Calculated properties

Task: estimate the r²SCAN with HSE06 band edges result for the TiCu2Al/germanium(110) interface (remark: this method failed its lab check).
Answer: electron barrier 0.14 eV and hole barrier 0.51 eV

Task: estimate the r²SCAN with HSE06 band edges result for the trimolybdenum phosphide/aluminum arsenide (110) interface (remark: this method failed its lab check).
Answer: electron barrier 0.98 eV and hole barrier 1.01 eV

Q: What does r²SCAN with HSE06 band edges give for Zn on AlGaN2(000-1) (remark: this method failed its lab check)?
A: The electron barrier is 2.08 eV and the hole barrier is 2.10 eV.

Q: What does r²SCAN+rVV10 with HSE06 band edges give for the Cmcm niobium monoboride (001)/P3121 gallium phosphate (0001) contact (remark: this method failed a lab check: a barrier's change between two metals on one substrate)?
A: The electron barrier is 2.00 eV and the hole barrier is 4.71 eV.

Task: estimate the r²SCAN+rVV10 with HSE06 band edges result for the hafnium oxide (110) (polar orthorhombic hafnia type)/cobalt(0001) interface.
Answer: electron barrier 2.85 eV

Task: estimate the r²SCAN+rVV10 with HSE06 band edges result for the P63/mmc lanthanum(0001)/R-3m RbTbSe2(0001) contact (remark: this method failed a lab check: a barrier's change between two metals on one substrate; 4f levels left out).
Answer: electron barrier 2.44 eV and hole barrier 0.10 eV

Task: estimate the r²SCAN+rVV10 with HSE06 band edges result for the Pmmn copper monotelluride (001)/Pnma germanium selenide (100) contact (remark: this method failed a lab check: a barrier's change between two metals on one substrate).
Answer: electron barrier 0.93 eV and hole barrier 0.40 eV

Task: estimate the r²SCAN+rVV10 with HSE06 band edges result for Mo(110) on NaCl(110) (rock salt structure).
Answer: electron barrier 1.79 eV